Simulation summary

At the transition-state theory on rev-vdW-DF2//r²SCAN+rVV10 level, HfCl4 adsorbed on a full inhibitor layer of 1,2,4-triazole (bound by triazole + OH* → C2H2N3* + H2O; 3.4 per nm²), less one molecule per cell, on a-SiO$_2$ (4.1 OH/nm²) (A = 1.45 nm² per cell) (remark: not checked against measurements; one patch of a glass that a learned potential made; the slab has a lower form; with estimated vibrations) shows an Arrhenius parameter E$_a$ of molecular desorption at 250 °C of 1.44 eV, a 150 °C rate constant for desorption as the intact molecule, as log10(k/s⁻¹) of 1.4, a 250 °C rate constant for desorption as the intact molecule, as log10(k/s⁻¹) of 4.7 and a 350 °C rate constant for desorption as the intact molecule, as log10(k/s⁻¹) of 7.0. According to transition-state theory on optB88-vdW//r²SCAN+rVV10, Mo(CO)6 adsorbed on β-Si3N4(0001) with 6.0 OH and 6.0 NH per nm² (1.50 nm² cell) (remark: not checked against measurements; the slab has a lower form) has an Arrhenius parameter E$_a$ of molecular desorption at 250 °C of 0.58 eV, a 150 °C rate constant for desorption as the intact molecule, as log10(k/s⁻¹) of 10.1, a 250 °C rate constant for desorption as the intact molecule, as log10(k/s⁻¹) of 11.5, a 350 °C rate constant for desorption as the intact molecule, as log10(k/s⁻¹) of 12.4 and a 450 °C rate constant for desorption as the intact molecule, as log10(k/s⁻¹) of 13.0.